Computed values

compound; functional; remark; result
a-Si0.6Sr0.4O1.6/GaN insulator-semiconductor interface; r2SCAN with hybrid band edges; "a learned potential made the glass; this method failed a lab check: barrier for electrons"; barrier height for electrons going from GaN to Si0.6Sr0.4O1.6 2.651 eV
cubic YPd3(100)/monoclinic HfSe3(001) interface; r2SCAN+rVV10 with HSE06 band edges; this method failed a lab check: a barrier's change between two metals on one substrate; "barrier height Φ_Bn 0.15 eV; barrier height Φ_Bp 0.68 eV"
TiPt8 on ZnO(0001); DFT-r2SCAN; -; interface energy per unit area 0.95 J m⁻²
orthorhombic Si2CN4(100)/cubic Rb2TeCl6(100) stack; r2SCAN+rVV10; -; "work per unit area to separate the interface into two free surfaces 0.36 J m⁻²; minimum atom–atom distance between film and substrate 2.12 Å; interface dipole potential 2.81 eV"